Calculated properties

Mg2Sc2Cu3Zn [P-4m2]; PET-OMat-S (machine-learned potential) (remark: without LO-TO splitting); top zone-centre optical mode: 268 cm-1
Sr3Ag2Mg2P4 [P-3m1], ε_biax = +1% in the (10-10) plane; r2SCAN (remark: without LO-TO splitting); top zone-centre optical mode: 339 cm-1
Hf5S3Se5Te2 [P3m1], +4.5% biaxial strain in (0001), no Poisson relaxation; rVV10 (remark: without LO-TO splitting); top zone-centre optical mode: 268 cm-1
RbScO2 [P63/mmc], -2% uniaxial strain along [1-100]; r2SCAN (remark: without LO-TO splitting); top zone-centre optical mode: 610 cm-1
ZrPd2Cd [Fm-3m]; PET-OMAD-S (machine-learned potential) (remark: without LO-TO splitting); top zone-centre optical mode: 170 cm-1
Sr2SnI6 [C2/m], -1.5% biaxial strain in the (001) plane; PET-OMat-S+D3(BJ) (machine-learned potential) (remark: without LO-TO splitting); top zone-centre optical mode: 147 cm-1
CaNi2AgZn2 [P-3m1], on the lattice of CaAu2AgZn2; HSE03 (remark: without LO-TO splitting); top zone-centre optical mode: 183 cm-1
MgTa2S6 [C2/m]; r2SCAN (remark: without LO-TO splitting); top zone-centre optical mode: 493 cm-1